DFT results

* BeSe (beryllium selenide) [F-43m], slip by 1/2[1-10] on the (110) plane: DFT (r2SCAN) (remark: not checked against measurements) unstable stacking energy, atoms relaxed only perpendicular to the fault plane 1558 mJ/m², fractional slip displacement at the energy maximum, relaxed only along the plane normal 0.5, maximum restoring stress, relaxation along the plane normal only 15.85 GPa
* Si3N4 capped with SiO2, Si atom (bonded to 3 N at 1.69 to 1.79 Å and 1 Si at 2.53 Å; 1.8 Å from the defect's centre; 6.7 Å into the amorphous Si3N4 from the interface) at an N vacancy (charge -1; 5.8 Å into the amorphous Si3N4 from the interface) in a stack: PBEsol ΔSCF on HSE06 geometries (remark: atoms' shifts narrowly missed their lab check; one small model of the interface; the frozen core made Si's shifts 12% too large in test molecules) Si 2p binding energy shift relative to the average inside the defect-free amorphous Si3N4 -0.83 eV, initial-state term of the Si 2p XPS chemical shift, measured from the mean peak position within the amorphous Si3N4 layer of the model without the defect -0.47 eV, Si 2p CLS, screening part (ref. mean line inside defect-free a-Si3N4) -0.36 eV
* Ti-doped tetragonal HfO2 (P42/nmc) with 12.5% of the cation sites substituted, Hf28Ti4O64 SQS supercell, one configuration, matched to the polar phase's (111) plane at -2% biaxial strain, own lowest-energy orientation: DFT (LDA) (remark: the same calculation in r2SCAN+rVV10 missed its lab check; the tetragonal cell is distorted, and is tetragonal only on average; linear only in small fields; functionals disagree widely) mean static k value at fixed strain 33.2, static ε^S_33 in the film frame, fourfold axis at ~55° to the film normal 28.4, minimum principal static dielectric constant (clamped, constant strain) 19.9, intermediate principal value of the clamped static dielectric tensor 32.6, largest principal low-frequency dielectric constant, clamped (fixed strain) 47.1
* S segregant at the N-terminated Cu(111)/TiN(111) coincidence interface, solute at the most open of the Cu sites, 0.66 nm² of interface per solute, matching 4:3 surface unit cells, rotated 30°, TiN at -2.4% and -2.4% strain: DFT (r2SCAN) (remark: not checked against measurements; an idealized interface, with no sites tried inside the TiN) energy change on moving the solute from a substitutional site in bulk Cu to the segregation site 0.29 eV